Calculated properties

crystal, case, theory, remark, VBM of the upper half of the slab vs. vacuum [eV], LUMO level of the upper half of the slab relative to vacuum [eV]
"initially bare rutile SnO2(110), after replacing 2.3 O per nm² by 2 F each", 1.29 nm² cell, HSE06//r2SCAN+rVV10, sensitive to the slab's thickness, -9.70, -6.37
"GaAs (110) surface, bare before adsorption, with 13.3 × 10¹⁴ Cl atoms/cm² adsorbed", A = 1.35 nm² per surface cell, HSE06//r2SCAN+rVV10, "a rebuilt layer, which a real surface needn't reach; r2SCAN+rVV10 missed its lab check on level shifts", -7.27, -5.24
"initially bare Si(111), with adatoms and rest atoms (2×2), after adsorbing 7.8 Cl per nm²", 1.53 nm² cell, r2SCAN+rVV10, "a rebuilt layer, which a real surface needn't reach; this method missed its lab check on level shifts", -5.94, -4.72